Calculated properties

Formula  Symmetry  Method  Remark  Spin rotation per unit length along the spiral propagation direction [° per nm]  Spin-spiral wavelength λ [Å]  Angular deviation δθ from collinearity for the nearest twisted spin pair in the magnetic spiral [degrees]
MnZnO3  No. 148  r²SCAN  with a gain too small to trust  183  20  62